DFT results

| Formula | Case | Theory | Remark | log₁₀(D₀ / cm² s⁻¹) for charge state +2, 100–400 °C |
|---|---|---|---|---|
| oxygen vacancy in amorphous InGaZnO4 (cooling rate 270 K/ps) | 168-atom supercell, sample 2 | r²SCAN + transition-state theory | a learned potential made the glass; not checked against measurements; corrected for the glass's own relaxation | -0.7 |